Computed values

Compound, Symmetry, Method, Result, lab value
AlSbO4, "P-42_1m, tetragonal", "r²SCAN with independent particles and G0W0's gap, at long wavelengths", zero-frequency birefringence at the independent-particle level 0.073; static refractive index in the independent-particle approximation 1.83, -
AlGa2Mg6LiTe9, "C222, orthorhombic", "r²SCAN+rVV10 with independent particles and HSE06's gap, at long wavelengths", zero-frequency birefringence at the independent-particle level 0.114; static refractive index in the independent-particle approximation 2.71, -
WHg2O4, "P2_1/c, monoclinic", "r²SCAN with independent particles and HSE06's gap, at long wavelengths", zero-frequency birefringence at the independent-particle level 0.474; static refractive index in the independent-particle approximation 2.27, -
Sr2LaNbN4, P-421c, "r²SCAN with independent particles and HSE06's gap, at long wavelengths", zero-frequency birefringence at the independent-particle level 0.210; static refractive index in the independent-particle approximation 2.54, -
Zr2O3S, "P4/nmm, tetragonal", "r²SCAN with independent particles and HSE06's gap, at long wavelengths", zero-frequency birefringence at the independent-particle level 0.030; static refractive index in the independent-particle approximation 2.64, -
GeS2, "P4_2/nmc, tetragonal", "r²SCAN+D4 with independent particles and HSE06's gap, at long wavelengths", zero-frequency birefringence at the independent-particle level 0.023; static refractive index in the independent-particle approximation 2.39, GeS2 (amorphous): refractive index 2.1635 (at 532 nm)
TiTaV2O5N, P1, "r²SCAN+U with independent particles and r²SCAN+U's gap, at long wavelengths", zero-frequency birefringence at the independent-particle level 0.277; static refractive index in the independent-particle approximation 2.98, -
BaTl4Se7, "P4/mbm, tetragonal", "an independent-particle absorption spectrum (r²SCAN+rVV10, shifted to HSE06's gap)", zero-frequency birefringence at the independent-particle level 0.483; spread of the absorption onset energy E_onset between polarisations 0.26 eV; static refractive index in the independent-particle approximation 3.42; ε∞ (IPA) 11.70; theoretical maximum solar cell efficiency for a film 50 nm thick 13.7 %; calculated absorption onset relative to the band gap 0.37 eV, -
MnFe2TiO6, R3, "r²SCAN+U with independent particles and r²SCAN+U's gap, at long wavelengths", zero-frequency birefringence at the independent-particle level 0.109; static refractive index in the independent-particle approximation 2.65, -
MgAg2O4, "I4_1/a, tetragonal", "r²SCAN with independent particles and HSE06's gap, at long wavelengths", zero-frequency birefringence at the independent-particle level 0.318; static refractive index in the independent-particle approximation 2.80, -
Ba3Ti3O6(BO3)2, P-62m, "r²SCAN+rVV10 with independent particles and HSE06's gap, at long wavelengths", zero-frequency birefringence at the independent-particle level 0.129; static refractive index in the independent-particle approximation 2.05, -
Ge5As4P25, "C2, monoclinic", "r²SCAN+rVV10 with independent particles and HSE06's gap, at long wavelengths", zero-frequency birefringence at the independent-particle level 0.460; static refractive index in the independent-particle approximation 3.33, -
VSc3O6, "R-3, rhombohedral", "r²SCAN+U with independent particles and r²SCAN+U's gap, at long wavelengths", zero-frequency birefringence at the independent-particle level 0.013; static refractive index in the independent-particle approximation 2.15, -
Ti3O3N2, "Cmcm, orthorhombic", "r²SCAN with independent particles and G0W0's gap, at long wavelengths", zero-frequency birefringence at the independent-particle level 0.281; static refractive index in the independent-particle approximation 2.60, -
CuSbTeSe, "P3m1, trigonal", "r²SCAN with independent particles and HSE06's gap, at long wavelengths", zero-frequency birefringence at the independent-particle level 0.872; static refractive index in the independent-particle approximation 4.82, -
TiMgK3Br9, "P6_3, hexagonal", "r²SCAN with independent particles and HSE06's gap, at long wavelengths", zero-frequency birefringence at the independent-particle level 0.006; static refractive index in the independent-particle approximation 1.88, -
UKS3, "I4/mcm, tetragonal", "r²SCAN with independent particles and HSE06's gap, at long wavelengths", zero-frequency birefringence at the independent-particle level 0.057; static refractive index in the independent-particle approximation 2.75, -
Nb2CaO4, "Pbcm, orthorhombic", "r²SCAN with independent particles and HSE06's gap, at long wavelengths", zero-frequency birefringence at the independent-particle level 0.847; static refractive index in the independent-particle approximation 2.74, -
YCuO3, Pnma, "r²SCAN+U with independent particles and r²SCAN+U's gap, at long wavelengths", zero-frequency birefringence at the independent-particle level 0.492; static refractive index in the independent-particle approximation 3.04, -
Rh7Cr12AlO48, "R3, rhombohedral", "r²SCAN+U with independent particles and r²SCAN+U's gap, at long wavelengths", zero-frequency birefringence at the independent-particle level 0.002; static refractive index in the independent-particle approximation 2.95, -
Ba16GeO17, "P2_1/m, monoclinic", "r²SCAN+rVV10 with independent particles and HSE06's gap, at long wavelengths", zero-frequency birefringence at the independent-particle level 0.102; static refractive index in the independent-particle approximation 1.99, -
Tl12GeO16Te4, "I-43m, cubic", "r²SCAN with independent particles and HSE06's gap, at long wavelengths", zero-frequency birefringence at the independent-particle level 0.000; static refractive index in the independent-particle approximation 2.21, -
Ti2Cs3O2Br7, "Cmcm, orthorhombic", "r²SCAN with independent particles and HSE06's gap, at long wavelengths", zero-frequency birefringence at the independent-particle level 0.087; static refractive index in the independent-particle approximation 1.84, -
TcW2TaS8, "Cmcm, orthorhombic", "r²SCAN with independent particles and HSE06's gap, at long wavelengths", zero-frequency birefringence at the independent-particle level 0.633; static refractive index in the independent-particle approximation 3.40, -